Simulation summary

Formula; Space group; System; Theory; Density of states N(E) averaged over approximately E_F ± 0.4 eV [states/eV per atom]
Ba2In7Al; C222; Pb substituting for In (site 1 of 5), 1 in 21; DFT-r2SCAN; 0.287
Ba2PdAu3Zn4; P-4m2; neutral Au-on-Zn antisite (site 3 of 3), 30-atom cell; DFT-PBEsol; 0.453
IrRh₆Zn; P4/mmm, no. 123; neutral Zn on the Rh site (next to 2 Ir, 8 Rh and 2 Zn), 32-site supercell; PBEsol+SOC; 1.078
Ba₃Pt₃Ga; P1̄, no. 2; Ba-site Sr (next to 2 Ga and 6 Pt), 1/12 substitution; DFT-r2SCAN; 0.424